{"formula": "Ca5Bi3F", "sg": "I4/mcm, #140", "case": "T = 600 K", "xc": "r2SCAN+rVV10", "lattice thermal conductivity (a) [W/(m K)]": 0.57, "lattice thermal conductivity (b) [W/(m K)]": 0.57, "lattice thermal conductivity (c) [W/(m K)]": 0.62}
{"formula": "SrGaAs", "sg": "Pnma, #62", "case": "T = 300 K", "xc": "r2SCAN+rVV10", "remark": "metallic, and in good metals electrons carry most of the heat; the lattice part leaves out scattering by electrons, so may be too high", "lattice thermal conductivity (a) [W/(m K)]": 2.8, "lattice thermal conductivity (b) [W/(m K)]": 4.2, "lattice thermal conductivity (c) [W/(m K)]": 2.4}
{"formula": "Nb3Si2", "sg": "P4/mbm, #127", "case": "T = 600 K", "xc": "DFT (r2SCAN)", "remark": "metallic, and in good metals electrons carry most of the heat; by r2SCAN, their part is 16 W/(m K) at 300 K; the lattice part leaves out scattering by electrons, so may be too high", "lattice thermal conductivity (a) [W/(m K)]": 8.6, "lattice thermal conductivity (b) [W/(m K)]": 8.6, "lattice thermal conductivity (c) [W/(m K)]": 11}
{"formula": "FePdSbO6", "sg": "P-31c", "case": "at 600 K", "xc": "r2SCAN+U", "lattice thermal conductivity (a) [W/(m K)]": 6.4, "lattice thermal conductivity (b) [W/(m K)]": 6.4, "lattice thermal conductivity (c) [W/(m K)]": 5.0}
{"formula": "ZrPO4", "sg": "Cm, #8", "case": "T = 600 K", "xc": "DFT (r2SCAN)", "lattice thermal conductivity (a) [W/(m K)]": 2.8, "lattice thermal conductivity (b) [W/(m K)]": 3.7, "lattice thermal conductivity (c) [W/(m K)]": 2.2}
{"formula": "rhombohedral LaGaO3", "sg": "R-3c, #167", "case": "T = 300 K", "xc": "DFT (r2SCAN)", "lattice thermal conductivity (a) [W/(m K)]": 3.1, "lattice thermal conductivity (b) [W/(m K)]": 3.1, "lattice thermal conductivity (c) [W/(m K)]": 4.0}
{"formula": "rock-salt CaTe", "sg": "Fm-3m, #225", "case": "T = 600 K", "xc": "r2SCAN+rVV10", "lattice thermal conductivity [W/(m K)]": 5.2, "isotopically pure lattice thermal conductivity [W/(m K)]": 5.3, "lattice thermal conductivity in 100 nm grains [W/(m K)]": 3.3, "lattice thermal diffusivity [mm²/s]": 4.0, "isochoric heat capacity [MJ/(m³ K)]": 1.28, "heat capacity weighted anharmonic linewidth percent of frequency": 3.2}
{"formula": "La(H2PO2)3", "sg": "P-1, #2", "case": "T = 300 K", "xc": "DFT (r2SCAN)", "lattice thermal conductivity (a) [W/(m K)]": 1.5, "lattice thermal conductivity (b) [W/(m K)]": 1.4, "lattice thermal conductivity (c) [W/(m K)]": 1.3}
{"formula": "CuMoO4-III", "sg": "P-1, #2", "case": "T = 600 K", "xc": "DFT (r2SCAN)", "lattice thermal conductivity [W/(m K)]": 3.2, "isotopically pure lattice thermal conductivity [W/(m K)]": 3.2, "lattice thermal conductivity in 100 nm grains [W/(m K)]": 2.7, "lattice thermal diffusivity [mm²/s]": 0.93, "isochoric heat capacity [MJ/(m³ K)]": 3.41, "heat capacity weighted anharmonic linewidth percent of frequency": 4.8}
{"formula": "La3NS3", "sg": "Pnma, #62", "case": "T = 300 K", "xc": "DFT (r2SCAN)", "lattice thermal conductivity [W/(m K)]": 2.1, "isotopically pure lattice thermal conductivity [W/(m K)]": 2.1, "lattice thermal conductivity in 100 nm grains [W/(m K)]": 1.6, "lattice thermal diffusivity [mm²/s]": 1.3, "isochoric heat capacity [MJ/(m³ K)]": 1.56, "heat capacity weighted anharmonic linewidth percent of frequency": 1.9}
{"formula": "ScAlTeO6", "sg": "P-31c", "case": "at 300 K", "xc": "DFT (r2SCAN)", "lattice thermal conductivity (a) [W/(m K)]": 14, "lattice thermal conductivity (b) [W/(m K)]": 14, "lattice thermal conductivity (c) [W/(m K)]": 11}
{"formula": "Mg2GaTaN4", "sg": "Pmn21, #31", "case": "T = 300 K", "xc": "DFT (r2SCAN)", "lattice thermal conductivity (a) [W/(m K)]": 59, "lattice thermal conductivity (b) [W/(m K)]": 40, "lattice thermal conductivity (c) [W/(m K)]": 46}
{"formula": "RuP2O7", "sg": "P-1, #2", "case": "T = 300 K", "xc": "DFT (r2SCAN)", "lattice thermal conductivity [W/(m K)]": 8.1, "isotopically pure lattice thermal conductivity [W/(m K)]": 8.2, "lattice thermal conductivity in 100 nm grains [W/(m K)]": 5.1, "lattice thermal diffusivity [mm²/s]": 3.9, "isochoric heat capacity [MJ/(m³ K)]": 2.06, "heat capacity weighted anharmonic linewidth percent of frequency": 1.2}
{"formula": "Ca3P2", "sg": "Ia-3, #206", "case": "T = 600 K", "xc": "r2SCAN+rVV10", "lattice thermal conductivity [W/(m K)]": 2.4, "isotopically pure lattice thermal conductivity [W/(m K)]": 2.5, "lattice thermal conductivity in 100 nm grains [W/(m K)]": 1.9, "lattice thermal diffusivity [mm²/s]": 1.8, "isochoric heat capacity [MJ/(m³ K)]": 1.36, "heat capacity weighted anharmonic linewidth percent of frequency": 2.2}
{"formula": "MgFeGe2O6", "sg": "C2/c, #15", "case": "T = 300 K", "xc": "r2SCAN+U", "lattice thermal conductivity (a) [W/(m K)]": 9.1, "lattice thermal conductivity (b) [W/(m K)]": 8.5, "lattice thermal conductivity (c) [W/(m K)]": 13}
{"formula": "Cu2CdSnTe4", "sg": "I-42m, #121", "case": "T = 300 K", "xc": "r2SCAN+rVV10", "lattice thermal conductivity (a) [W/(m K)]": 5.5, "lattice thermal conductivity (b) [W/(m K)]": 5.5, "lattice thermal conductivity (c) [W/(m K)]": 3.9}